DFT results

Within revPBE0, ST12 Ge ((100) in-plane biaxial strain of +1.5%) is found to have an optical absorption threshold at 10 per micron of 1.949 eV, a reflectivity at 589 nm of 49.98 %, an optical constant n at 589 nm of 5.768, a k (589 nm) of 0.567, an optical constant n at 193 nm of 1.075 and a k (193 nm) of 2.979. As measured, unstrained Ge (Fd-3m) has a refractive index of 4 (rounded).
HfSn2PtS8 (#156) ((0001) in-plane biaxial strain of +2.4%) was studied in HSE06 hybrid DFT, where its optical absorption threshold at 10 per micron equals 2.438 eV, its reflectivity at 589 nm equals 31.46 %, its optical constant n at 589 nm equals 3.542, its k (589 nm) equals 0.207, its optical constant n at 193 nm equals 2.496 and its k (193 nm) equals 1.847.
Within DFT-LDA, antifluorite Mg2Ge is found to have an optical absorption threshold at 10 per micron of 1.599 eV, a reflectivity at 589 nm of 52.21 %, an optical constant n at 589 nm of 5.833, a k (589 nm) of 1.460, an optical constant n at 193 nm of 0.417 and a k (193 nm) of 2.086. Experimentally, Mg2Ge (Fm-3m) has a refractive index of 3.9 (at 550 nm, approximate value).
Within r2SCAN+rVV10, ZrPt2S4Se2 (#156) is found to have an optical absorption threshold at 10 per micron of 1.495 eV, a reflectivity at 589 nm of 50.19 %, an optical constant n at 589 nm of 4.212, a k (589 nm) of 2.581, an optical constant n at 193 nm of 2.121 and a k (193 nm) of 1.686.
Pb2Cd3SnSe6 (#156) was studied in LAK, where its optical absorption threshold at 10 per micron equals 1.580 eV, its reflectivity at 589 nm equals 42.64 %, its optical constant n at 589 nm equals 4.454, its k (589 nm) equals 1.146, its optical constant n at 193 nm equals 1.104 and its k (193 nm) equals 1.381.
Within HSE12, SnSe (#139) (constrained to the PbSe lattice) is found to have an optical absorption threshold at 10 per micron of 1.568 eV, a reflectivity at 589 nm of 48.17 %, an optical constant n at 589 nm of 5.262, a k (589 nm) of 1.180, an optical constant n at 193 nm of 0.855 and a k (193 nm) of 1.458. In the lab, unstrained SnSe (Pnma) shows a refractive index of 3.595 (extrapolated to infinite wavelength).
H2Ca2O3 (#164) (-0.8% [11-20] uniaxial strain) was studied in HSE06 hybrid DFT, where its optical absorption threshold at 10 per micron equals 6.694 eV, its reflectivity at 589 nm equals 6.277 %, its optical constant n at 589 nm equals 1.669, its k (589 nm) equals 0.000, its optical constant n at 193 nm equals 2.026 and its k (193 nm) equals 0.082.
Within HSE03, RbCO (I4/mmm) is found to have an optical absorption threshold at 10 per micron of 5.318 eV, a reflectivity at 589 nm of 7.310 %, an optical constant n at 589 nm of 1.741, a k (589 nm) of 0.000, an optical constant n at 193 nm of 1.785 and a k (193 nm) of 0.535.
CaHfPb2O6 (#216) was studied in r2SCAN meta-GGA, where its optical absorption threshold at 10 per micron equals 4.046 eV, its reflectivity at 589 nm equals 16.49 %, its optical constant n at 589 nm equals 2.368, its k (589 nm) equals 0.000, its optical constant n at 193 nm equals 2.056 and its k (193 nm) equals 1.198.
Within DD-r2SCANH, NaTaF6 (#166) is found to have an optical absorption threshold at 10 per micron of 12.61 eV, a reflectivity at 589 nm of 2.148 %, an optical constant n at 589 nm of 1.343, a k (589 nm) of 0.000, an optical constant n at 193 nm of 1.386 and a k (193 nm) of 0.000.
Within HSE06 hybrid DFT, CaTiP2O8 (C2/m) (+3.6% biaxial strain in the (100) plane, other dimensions held) is found to have an optical absorption threshold at 10 per micron of 4.525 eV, a reflectivity at 589 nm of 8.417 %, an optical constant n at 589 nm of 1.817, a k (589 nm) of 0.000, an optical constant n at 193 nm of 1.785 and a k (193 nm) of 0.530.
BaSnO2 (#59) was studied in rev-vdW-DF2, where its optical absorption threshold at 10 per micron equals 1.475 eV, its reflectivity at 589 nm equals 13.48 %, its optical constant n at 589 nm equals 2.106, its k (589 nm) equals 0.301, its optical constant n at 193 nm equals 1.856 and its k (193 nm) equals 1.419.
Within PBE0, Sr4GeSeI2 (P2/m) is found to have an optical absorption threshold at 10 per micron of 2.345 eV, a reflectivity at 589 nm of 22.33 %, an optical constant n at 589 nm of 2.741, a k (589 nm) of 0.350, an optical constant n at 193 nm of 2.119 and a k (193 nm) of 1.103.
LaLu2TaO7 (Cmcm) (+1.5% biaxial strain in the (001) plane) was studied in r2SCAN meta-GGA, where its optical absorption threshold at 10 per micron equals 4.707 eV, its reflectivity at 589 nm equals 13.51 %, its optical constant n at 589 nm equals 2.162, its k (589 nm) equals 0.000, its optical constant n at 193 nm equals 2.370 and its k (193 nm) equals 0.930.
Within HSE06 hybrid DFT, BaZrGeO5 (#15) is found to have an optical absorption threshold at 10 per micron of 6.371 eV, a reflectivity at 589 nm of 9.255 %, an optical constant n at 589 nm of 1.875, a k (589 nm) of 0.000, an optical constant n at 193 nm of 2.573 and a k (193 nm) of 0.174.
Within r2SCAN meta-GGA, Cd8S6TeSe (#6) (constrained to the Hg8S6TeSe lattice) is found to have an optical absorption threshold at 10 per micron of 2.964 eV, a reflectivity at 589 nm of 19.57 %, an optical constant n at 589 nm of 2.548, a k (589 nm) of 0.289, an optical constant n at 193 nm of 2.197 and a k (193 nm) of 1.480.
RuCuC5N6O (#107) was studied in r2SCAN meta-GGA, where its optical absorption threshold at 10 per micron equals 3.280 eV, its reflectivity at 589 nm equals 9.645 %, its optical constant n at 589 nm equals 1.901, its k (589 nm) equals 0.013, its optical constant n at 193 nm equals 2.350 and its k (193 nm) equals 0.700.
Within r2SCAN-L, SrGe3Te4 (#6) (constrained to the BaGe3Te4 lattice) is found to have an optical absorption threshold at 10 per micron of 1.317 eV, a reflectivity at 589 nm of 43.35 %, an optical constant n at 589 nm of 4.046, a k (589 nm) of 1.763, an optical constant n at 193 nm of 1.068 and a k (193 nm) of 1.739.
ZnN6 (C2) was studied in TPSSh, where its optical absorption threshold at 10 per micron equals 4.889 eV, its reflectivity at 589 nm equals 10.33 %, its optical constant n at 589 nm equals 1.947, its k (589 nm) equals 0.000, its optical constant n at 193 nm equals 2.537 and its k (193 nm) equals 1.973.
Within mBJ, Cs2AlGaC4O12 (P-1) (+2% uniaxial strain along [100]) is found to have an optical absorption threshold at 10 per micron of 7.304 eV, a reflectivity at 589 nm of 4.684 %, an optical constant n at 589 nm of 1.552, a k (589 nm) of 0.000, an optical constant n at 193 nm of 1.749 and a k (193 nm) of 0.003.
Within DD-r2SCANH, hexagonal LiO is found to have an optical absorption threshold at 10 per micron of 7.464 eV, a reflectivity at 589 nm of 4.931 %, an optical constant n at 589 nm of 1.571, a k (589 nm) of 0.000, an optical constant n at 193 nm of 1.749 and a k (193 nm) of 0.001.
Within HSEsol, Tl2ZnF4 (#139) ((001) in-plane biaxial strain of -1%) is found to have an optical absorption threshold at 10 per micron of 4.941 eV, a reflectivity at 589 nm of 9.142 %, an optical constant n at 589 nm of 1.867, a k (589 nm) of 0.000, an optical constant n at 193 nm of 1.882 and a k (193 nm) of 1.139.
Within HSE06 hybrid DFT, Ba2SH2 (#139) is found to have an optical absorption threshold at 10 per micron of 4.028 eV, a reflectivity at 589 nm of 13.29 %, an optical constant n at 589 nm of 2.148, a k (589 nm) of 0.000, an optical constant n at 193 nm of 2.531 and a k (193 nm) of 1.661.
Within revPBE0, AgPS3 (Immm) is found to have an optical absorption threshold at 10 per micron of 4.404 eV, a reflectivity at 589 nm of 13.74 %, an optical constant n at 589 nm of 2.178, a k (589 nm) of 0.000, an optical constant n at 193 nm of 2.542 and a k (193 nm) of 0.874.
Within r2SCAN+rVV10, CdGe2Br6 (C2/m) is found to have an optical absorption threshold at 10 per micron of 3.486 eV, a reflectivity at 589 nm of 18.85 %, an optical constant n at 589 nm of 2.535, a k (589 nm) of 0.000, an optical constant n at 193 nm of 1.297 and a k (193 nm) of 2.062.
LiAgCrO4 (#82) (+2.4% [001] uniaxial strain) was studied in r2SCAN meta-GGA, where its optical absorption threshold at 10 per micron equals 1.977 eV, its reflectivity at 589 nm equals 29.45 %, its optical constant n at 589 nm equals 3.136, its k (589 nm) equals 0.821, its optical constant n at 193 nm equals 1.796 and its k (193 nm) equals 0.958.
MgZn5S6 (#21) was studied in r2SCAN meta-GGA, where its optical absorption threshold at 10 per micron equals 4.260 eV, its reflectivity at 589 nm equals 17.20 %, its optical constant n at 589 nm equals 2.417, its k (589 nm) equals 0.000 and its optical constant n at 193 nm equals 3.040.
AuS2TaO7 (#63) was studied in GW (G0W0@PBE), where its optical absorption threshold at 10 per micron equals 4.942 eV, its reflectivity at 589 nm equals 11.16 %, its optical constant n at 589 nm equals 2.003, its k (589 nm) equals 0.000, its optical constant n at 193 nm equals 2.716 and its k (193 nm) equals 0.740.
RbScGaF7 (#74) was studied in HSE06 hybrid DFT, where its optical absorption threshold at 10 per micron equals 8.401 eV, its reflectivity at 589 nm equals 3.766 %, its optical constant n at 589 nm equals 1.482, its k (589 nm) equals 0.000, its optical constant n at 193 nm equals 1.593 and its k (193 nm) equals 0.000.
Within r2SCAN meta-GGA, MgAl2O4 spinel (Fd-3m) (-0.75% uniaxial strain along [111]) (remark: doubtful: the k-mesh, or the interpolation on it, may be too coarse) is found to have an optical absorption threshold at 10 per micron of 6.636 eV.
Within r2SCAN meta-GGA, Mg2Zn2S3Se (#160) is found to have an optical absorption threshold at 10 per micron of 4.147 eV, a reflectivity at 589 nm of 16.10 %, an optical constant n at 589 nm of 2.340, a k (589 nm) of 0.000, an optical constant n at 193 nm of 2.486 and a k (193 nm) of 1.733.
Within GW (G0W0@r2SCAN), Rb2TeO2F4 (#87) (-0.75% [100] uniaxial strain) is found to have an optical absorption threshold at 10 per micron of 8.419 eV, a reflectivity at 589 nm of 3.158 %, an optical constant n at 589 nm of 1.432, a k (589 nm) of 0.000, an optical constant n at 193 nm of 1.512 and a k (193 nm) of 0.000.